At the r²SCAN+rVV10 level, the tetragonal Sn(101)/trigonal La2O3(0001) interface (remark: this method failed a lab check: work of separation) shows a work of separation of 0.59 J/m².
At the r²SCAN+rVV10 level, the cubic PtIn2(111)/cubic BaF2(111) interface (remark: this method failed a lab check: work of separation) shows a work of separation of 0.63 J/m².
At the r²SCAN+rVV10 level, the Si-terminated Ti3SiC2(0001)–Au(001) interface shows a work of separation of 2.93 J/m², a work of adhesion (at most twice the metal's surface energy) of 2.79 J/m², a contact angle of 0 degrees and a spacing of 1.87 Å.
According to r²SCAN+rVV10, the BaWO4(101)–Rh(111) interface (remark: this method failed a lab check: a work of adhesion's change between two substrates) has a work of separation of 0.71 J/m², a work of adhesion (at most twice the metal's surface energy) of 0.71 J/m² and a contact angle of 137 degrees.
According to r²SCAN+rVV10, the cubic TbZn(111)/cubic ScAl3(111) interface has a work of separation of 2.36 J/m², a shortest distance across of 2.61 Å and a contact potential of -0.51 eV.
According to r²SCAN+rVV10, Fm-3m YP(100) on Fm-3m HfN(100) has a work of separation of 1.34 J/m², a shortest distance across of 2.69 Å and a contact potential of 1.91 eV.
According to r²SCAN+rVV10, the hexagonal NbN(10-10)/orthorhombic Li3PO4(101) interface (remark: this method failed a lab check: work of separation) has a work of separation of 0.78 J/m².
According to r²SCAN+rVV10, Cmcm Zr3AlN(001) on P4mm PbTiO3(100) (remark: this method failed a lab check: work of separation) has a work of separation of 2.80 J/m².
At the r²SCAN+rVV10 level, the monoclinic As2Se3(010)/cubic La2Zr2O7(110) interface shows a work of separation of 0.32 J/m², a shortest distance across of 2.62 Å and an interface dipole of 0.36 eV.
According to r²SCAN+rVV10, the Ti-terminated Ti2AlC(0001)–Pb(001) interface has a work of separation of 2.58 J/m², a work of adhesion (at most twice the metal's surface energy) of 0.93 J/m², a contact angle of 0 degrees and a spacing of 2.37 Å.
At the r²SCAN+rVV10 level, the monoclinic TaAs2(10-1)/trigonal BaMg2Bi2(0001) interface (remark: this method failed a lab check: work of separation) shows a work of separation of 0.70 J/m².
According to r²SCAN+rVV10, the tetragonal Mo2B(101)/orthorhombic MoP2(021) interface has a work of separation of 3.88 J/m², a shortest distance across of 2.11 Å and a contact potential of -0.59 eV.